First-principles data

With DFT (PBEsol), we obtain for a (001)-oriented surface of monoclinic ZrNb (P2$_1$/m, no. 11) (22.6 Å film) a calculated electronic band gap of 0.00 eV.
Calculations on the (010) surface of monoclinic HfO2 (P21/c) (5.2 Å film) with DFT (PBE) (remark: doubtful: it includes the strain energy of another functional's geometry) yield an E$_{surf}$ of 2.48 J/m².
With rev-vdW-DF2, we obtain for the (010) surface plane of monoclinic Ge₃SSeTe (Cm, monoclinic) (thickness t = 10.0 Å) (remark: doubtful: it includes the strain energy of another functional's geometry) an E$_{surf}$ of 0.43 J/m².
With DFT (r2SCAN), we obtain for V$_\text{N}^{0}$ (site 3 of 6) in monoclinic ordered Al$_{0.5}$Ga$_{0.5}$B$_2$N$_3$ (Pm, no. 6) (24-atom cell) a total magnetic moment per cell of 0.999 μB and a largest atomic spin magnetic moment of 0.314 μB.
Calculations on In substituting for Ga (site 3 of 4) in Ga5Al3N8 (Cm) (1 in 10) with DFT (PBEsol) yield a cell parameter a of 10.30 angstrom, a cell length b of 6.353 angstrom, a c-axis lattice parameter of 7.536 angstrom, an average nearest-neighbor distance at the 4-coordinate dopant site of 2.095 angstrom and a ΔV$_{atom}$/V$_{atom}$ of 2.066 %.
Calculations on hexagonal RhCo (P$\bar{6}$m2, no. 187) with DFT (PBEsol) (remark: doubtful) yield a density of states within about 0.2 eV of the Fermi energy of 1.088 states/eV per atom.
With DFT (r2SCAN), we obtain for the (11-20) surface of MgZnO2 (P-6m2) (3.5 Å film) a mean nearest-neighbor separation of 1.932 angstrom, a film thickness t from the outermost nuclear positions of 2.110 angstrom and a separation of the closest pair of atoms of 1.922 angstrom.
Calculations on tetragonal ordered SrTe$_{0.5}$S$_{0.5}$ (P4/mmm, no. 123) with DFT (PBEsol) yield a relative permittivity ε$_r$ (electronic contribution, averaged over directions) of 5.583 and a n$_{avg}$ (long-wavelength limit, mean over directions) of 2.363.